Simulation summary

HfK2Li2N4Ti [I-42m] by GGA-PBEsol → formation energy -0.95 eV per atom
alpha-GeTe by revPBE (remark: doubtful: it includes the strain energy of another functional's geometry) → formation energy -0.04 eV per atom; vs lab value: formation enthalpy -33.4 kJ/mol (298 K)
In2GaP2As [Cm] by GGA-PBE → formation energy -0.27 eV per atom
Ga3P2Sb [P3m1] by DFT-LDA → formation energy -0.24 eV per atom